When a Te–C defect pair (Te_Si–Cᵢ) in c-Si (spin state with total moment 0 μB for defect charge +2 and 1 μB for defect charge +1) is calculated with HISS (remark: such values missed their lab check), the vertical emission energy if radiative (electron capture at charge +2) is 0.56 eV and the vertical photoionization energy (hole release from charge +2) is 0.87 eV.

We ran DD-r²SCAN on a C–F defect pair (C_Si–F_C) in 4H-SiC (on the hexagonal site of Si and the quasi-cubic site of C, magnetic moment 0 μB at charge +3 and 1 μB at charge +2, metastable configuration at charge +3) (remark: such values missed their lab check) and found that its vertical emission energy if radiative (electron capture at charge +3) is 2.21 eV, its vertical photoionization energy (electron release from charge +2) is 2.97 eV, its vertical emission energy if radiative (hole capture at charge +2) is 0.53 eV and its vertical photoionization energy (hole release from charge +3) is 1.30 eV.

When P on Si's site next to a vacancy of N in β-Si3N4 in P63/m (on the N site with 3 Si neighbours at a mean 1.74 Å, net spin 1 μB at charge +1 and 0 μB at charge 0) is calculated with DFT-HSE06 (remark: one charge is never the lowest (negative U); such energies were too low in their lab check), the vertical emission energy if radiative (electron capture at charge +1) is 3.31 eV, the vertical photoionization energy (electron release from charge 0) is 5.15 eV, the vertical emission energy if radiative (hole capture at charge 0) is 0.62 eV and the vertical photoionization energy (hole release from charge +1) is 2.46 eV.

We ran DFT-HSE06 on Be on Al's site in alpha-Al2O3 in R-3c (net spin 3 μB at charge +2 and 2 μB at charge +1) (remark: the spin is unsure; such energies were too low in their lab check) and found that its vertical emission energy if radiative (electron capture at charge +2) is 6.67 eV and its vertical photoionization energy (hole release from charge +2) is 1.44 eV.

When a vacancy–vacancy defect pair (V_O–V_O) in monoclinic HfO₂ (on O bonded to 4 Hf at 2.20 Å on average and O bonded to 4 Hf at 2.20 Å on average, magnetization 0 μB per cell at charge 0 and 1 μB per cell at charge -1, not the lowest-energy form at charge 0) is calculated with DD-r²SCAN (remark: such values missed their lab check), the vertical emission energy if radiative (electron capture at charge 0) is 0.51 eV and the vertical photoionization energy (electron release from charge -1) is 1.97 eV.

When As incorporated on the O sublattice (As_O) in c-In₂O₃ (spin state with total moment 1 μB for defect charge +2 and 0 μB for defect charge +1) is calculated with DFT-HSE06 (remark: it has rearranged away from the named sites; one charge is never the lowest (negative U); such energies were too low in their lab check), the vertical emission energy if radiative (electron capture at charge +2) is 0.29 eV and the vertical photoionization energy (electron release from charge +1) is 1.85 eV.

We ran DFT-r2SCAN on a Ca–vacancy defect pair (Ca_Ga–V_Ga) in monoclinic Ga₂O₃ (on Ga bonded to 4 O at 1.84 Å on average and Ga bonded to 6 O at 2.00 Å on average, magnetization 0 μB per cell at charge -2 and 1 μB per cell at charge -3, not the lowest-energy form at charge -2) (remark: one charge is never the lowest (negative U); may be a broken-symmetry spin state; the pair isn't bound at some charges; an unsure charge correction; such energies were too low in their lab check) and found that its vertical emission energy if radiative (electron capture at charge -2) is 1.20 eV.

When a N–Zn defect pair (N_O–Zn_Ga) in monoclinic indium gallium zinc oxide (InGaZnO₄) in P2/m (cations ordered, O site, first shell of 2 Ga + 2 Zn with mean distance 1.99 Å, m_tot = 2 μB at q = 0 and 1 μB at q = -1, metastable (not lowest-energy) state at q = -1) is calculated with DD-r²SCAN (remark: one charge is never the lowest (negative U); the pair isn't bound at some charges; such values missed their lab check), the vertical emission energy if radiative (electron capture at charge 0) is 1.26 eV, the vertical photoionization energy (electron release from charge -1) is 3.06 eV, the vertical emission energy if radiative (hole capture at charge -1) is 1.02 eV and the vertical photoionization energy (hole release from charge 0) is 2.82 eV.

We ran DD-r²SCAN on interstitial C in C in Fd-3m (net spin 0 μB at charge 0 and 1 μB at charge -1) (remark: the spin is unsure; may be a broken-symmetry spin state; such values missed their lab check) and found that its vertical emission energy if radiative (electron capture at charge 0) is 1.05 eV, its vertical photoionization energy (electron release from charge -1) is 1.17 eV, its vertical emission energy if radiative (hole capture at charge -1) is 4.41 eV and its vertical photoionization energy (hole release from charge 0) is 4.54 eV.

When a vacancy of O next to interstitial H in HfZrO4 in Pc (on the O site with 2 Hf + 1 Zr neighbours at a mean 2.11 Å, net spin 1 μB at charge +2 and 0 μB at charge +1, in a metastable form at charge +1) is calculated with DFT-r2SCAN (remark: one charge is never the lowest (negative U); the pair isn't bound at some charges; the host also self-traps holes; such energies were too low in their lab check), the vertical emission energy if radiative (hole capture at charge +1) is 2.45 eV and the vertical photoionization energy (hole release from charge +2) is 4.09 eV.

We ran DFT-r2SCAN on Cr incorporated on the La sublattice (Cr_La) in A-type La₂O₃ (net spin moment: 4 μB for charge -1, 5 μB for charge -2, metastable defect configuration for charge -1) (remark: one charge is never the lowest (negative U); the spin is unsure; the host also self-traps holes; such energies were too low in their lab check) and found that its vertical emission energy if radiative (hole capture at charge -2) is 2.54 eV.

When the O self-interstitial (Oᵢ) in monoclinic ZrO₂ in P2₁/c (spin state with total moment 0 μB for defect charge +2 and 1 μB for defect charge +1) is calculated with DFT-r2SCAN (remark: one charge is never the lowest (negative U); such energies were too low in their lab check), the vertical emission energy if radiative (electron capture at charge +2) is 0.68 eV.